We ran GGA-PBE on neutral V(Ta) in rock salt TaC (32-atom cell, C-rich) and found that its E_f is 2.74 eV. When a neutral Te vacancy in TaMoS2Te2 (P-6m2) (24-atom cell) is calculated with r²SCAN, the near-Fermi-level density of states (DOS, window half-width ≈ 0.4 eV) is 0.312 states/eV per atom. When tetragonal Ba₂HfPbO₆ (P4/mmm, no. 123) is calculated with SevenNet-l3i5+D3(BJ) (machine-learned potential), the volume is 15.3 Å³/atom. When orthorhombic ordered Sn₀.₅Ge₀.₅O₂ (Pmn2₁, no. 31) is calculated with GGA-PBEsol, the a-axis lattice constant is 3.066 Å, the b lattice parameter is 9.233 Å and the lattice parameter c is 4.575 Å. When neutral V(Te) (next to 3 W) in trigonal ordered Mo₀.₅W₀.₅STe (P3m1, no. 156) (24-atom cell) is calculated with PBE+D3(BJ), the average outward relaxation of the first-neighbor shell around the defect is -0.098 Å and the maximum host-atom displacement is 0.123 Å. When orthorhombic ordered Mg₀.₂₅Cd₀.₇₅S₀.₂₅Se₀.₂₅Te₀.₅ (Pmm2, no. 25) is calculated with PET-MAD-S 1.6+D3(BJ) (machine-learned potential), the volume is 29.8 Å³/atom. When Ti2HfCN2 (I4/mmm) is calculated with GGA-PBE, the volume is 10.7 Å³/atom. When neutral V(Sc) (site 2 of 2) in monoclinic ordered Sc₀.₅In₀.₂₅Al₀.₂₅N (Cm, no. 8) (32-atom cell) is calculated with r2SCAN+rVV10 (remark: doubtful: the moment doesn't fit the electron count, so bands are partly filled on this k-mesh), the total spin magnetic moment of the cell is 2.726 μ_B and the maximum site-projected spin moment is 0.412 μ_B.